Simulation summary

When an O atom (neighbours In at 2.15 Å (which has 6 O), In at 2.22 Å (6 O), In at 2.26 Å (6 O), In at 2.34 Å (5 O); 3.87 Å from the defect) at an O vacancy (charge +2; the missing O was bonded to 3 In and 1 Zn; nearest metals In at 2.5 Å, In at 2.5 Å, In at 2.6 Å, Zn at 2.7 Å and In at 3.3 Å) in amorphous In-Ga-Zn oxide (In:Ga:Zn = 10:1:1) is calculated with HSE06 ΔSCF on r²SCAN geometries (remark: not checked against measurements; a learned potential made the glass; without the cell's charged background, about 0.2 eV higher per unit of positive charge), the E_B(O 1s) − ⟨E_B(O 1s, defect-free film)⟩ is -0.01 eV.

We ran LAK on r²SCAN geometries on an O atom (bonded to 3 In and 1 Ga; 2.63 Å from the defect) at interstitial H (charge +1; as a hydroxyl; nearest metals Ga at 2.5 Å, Ga at 2.6 Å, Ga at 2.6 Å, In at 2.8 Å and In at 2.9 Å) in amorphous In-Ga oxide (In:Ga = 2:1) (remark: such values missed their lab check; a learned potential made the glass) and found that its ¹⁷O quadrupolar coupling constant C_Q is -1.60 MHz.

We ran r²SCAN+rVV10 on the reaction SiHCl2* → SiCl2* + H* (decomposition of an adsorbed fragment; the group's H moves to a surface Si atom that is three or more bonds from its site, and its Si atom bonds to a surface Ge atom that is two bonds from its site) at the two atoms of one dimer (Si-SiHCl2 and Si-H) on otherwise clean Si₀.₅Ge₀.₅(001)-(2×1) coherently strained to Si (−2.0% strain) (2.36 nm² surface cell) (remark: one random arrangement of the alloy; the reference surface relaxed to a lower form) and found that its ZPE contribution to the activation energy is -0.10 eV and its zero-point correction to ΔE_rxn is 0.00 eV.

We ran ωB97M-V with measured sublimation enthalpies on molybdenum growth via MoO₂F₂(gas) + 3/2 HCHO(gas) → Mo(solid) + 3/2 CO₂(gas) + 1/2 H₂O(gas) + 2 HF(gas) (remark: this method missed its lab check) and found that its reaction enthalpy at 298 K is -1.75 eV.

We ran r²SCAN on r²SCAN+rVV10 geometries on reacted AlCl3 (split into AlCl (on Co) and 2 × Cl (on Co)) on bare Co(0001) surface (at a coverage of 1.19/nm²) (remark: other products may be lower) and found that its Φ_(surface+adsorbate) is 5.28 eV.

We ran r²SCAN+rVV10 on the reaction O-H* + Hf(OtBu)4 → O-Hf(OtBu)3* + tBuOH (Hf(OtBu)4 = tetrakis(tert-butoxo)hafnium) on a-Al₂O₃ (7.2 OH/nm²) (2.22 nm² supercell) (remark: this method missed its lab check on barriers; an approximate top, which may be no true saddle; includes a surface proton's move; one patch of a glass that a learned potential made; other bonds change too; the slab has a lower form) and found that its activation barrier from the adsorbed state is 0.23 eV.

When wz-Ga₀.₇₅Sc₀.₂₅N with a cation-site Gd concentration of 16.7% (stress-free, Ga₂₈Sc₁₂Gd₈N₄₈ SQS supercell, one configuration) is calculated with LDA (remark: not checked against measurements), the longitudinal acoustic velocity along c (open circuit) is 6.15 km/s.

When the gas-phase reaction SiI2(CH3)2 → SiI2CH2 + CH4 is calculated with RPBE//PBE0-D3(BJ) (remark: not checked against measurements), the Δ_rH(298 K) is 193.9 kJ/mol.

We ran rev-vdW-DF2 on surface-bound SiF on the Si-terminated (112) plane of tetragonal-phase WSi₂ (surface cell area 1.24 nm²) (remark: not checked against measurements; the surface itself rearranges) and found that its adsorbate formation energy, averaged over all adsorbates at 4.8/nm², with respect to HF(g), SiH₄(g) and H₂(g) is -1.42 eV, its adsorbate formation energy, averaged over all adsorbates at 8.0/nm², with respect to HF(g), SiH₄(g) and H₂(g) is -1.38 eV and its adsorbate formation energy, averaged over all adsorbates at 11.3/nm², with respect to HF(g), SiH₄(g) and H₂(g) is -1.23 eV.

When interstitial H near the interface of Si4O5N2 on Si(001) (0.9 Å into the Si from interface 2, bonded to 1 N at charge +1, bonded to 1 Si at charge -1) is calculated with HISS (remark: one site in one model; its depth differs with its charge; the same calculation in HSE06 missed its lab check), the (+1/-1) charge transition level above the Si VBM is 1.25 eV.

We ran r²SCAN on polar orthorhombic (Pca21) ZrO2 with Se on 6.25% of the anion sites (stress-free, Zr32O60Se4 cell) (remark: not checked against measurements) and found that its average high-frequency dielectric constant ε_∞ is 5.62.

When the reaction MoO2Br2 → MoO2Br* + Br* on a-TiO₂ (4.1 OH/nm²) (lateral cell area 1.46 nm², under 10 Pa of gas) is calculated with transition-state theory on r²SCAN+rVV10 (remark: this method missed its lab check on sticking probabilities; one patch of a glass that a learned potential made; the saddle may be that of another motion; with estimated vibrations), the log10 A (s⁻¹), reaction from the adsorbed state, 250 °C is 13.3 and the decadic logarithm of the rate coefficient in s⁻¹ for reaction out of the adsorbed state at 250 °C is 10.1.

When Cl-adsorbed GaAs(110) (θ = 13.3 Cl/nm², initially adsorbate-free surface) (1.35 nm² surface cell) is calculated with r²SCAN+rVV10 (remark: a rebuilt layer, which a real surface needn't reach), the mean QTAIM (Bader) atomic charge in the starting surface, surface As subsequently bonded to 1 added Cl is -0.63 e, the mean net atomic charge (Bader) after modification, surface As with 1 added Cl neighbours is 0.42 e, the ⟨d(As–Ga)⟩ of the intact back bonds before modification for surface As bonded to 1 of the added Cl atoms is 2.471 angstrom and the mean As–Ga back-bond length after modification, intact back bonds of surface As bonded to 1 added Cl is 2.536 angstrom.

When Ga-substituted anatase TiO₂ with 4 Ga on the Ti sublattice and 2 vacancies on the O sublattice per 8 f.u. (most stable configuration found, fully relaxed cell) is calculated with LDA (remark: the same calculation in r2SCAN+rVV10 missed its lab check; the rutile cell is probably only metastable; the anatase cell is probably only metastable; the anatase cell is partly reconstructed; these methods wrongly put other TiO2 phases below rutile), the energy relative to rutile is -201.5 meV per formula unit.

When a Zn atom (bonded to 4 O; 3.03 Å from the defect) at an O vacancy (charge +2; the missing O was bonded to 1 In, 1 Ga and 2 Zn; nearest metals Ga at 1.9 Å, In at 2.4 Å, Zn at 2.4 Å, Zn at 2.9 Å and Zn at 3.0 Å) in amorphous In-Ga-Zn oxide (In:Ga:Zn = 3:1:2) is calculated with r²SCAN (remark: not checked against measurements; a learned potential made the glass; includes a lasting rearrangement of the glass; without the cell's charged background, about 0.2 eV higher per unit of positive charge; with the core hole its sign may differ), the initial-state contribution to the Zn 1s binding energy shift from the average over Zn atoms in the defect-free film is 0.04 eV and the Zn 1s BE shift (initial state only, same atom, defective minus pristine) is 0.23 eV.

We ran ωB97X-D3(BJ) on the homogeneous gas-phase protolytic reaction between RuF₅ and N₂H₄ producing Ru(NH₂NH)F₄ and HF and found that its doublet TS entropy relative to isolated reactants (T = 298 K, p = 1 bar) is -187.1 J/(mol K) and its zero-point energy correction to the activation enthalpy from separated reactants (doublet pathway) is 0.6 kJ/mol.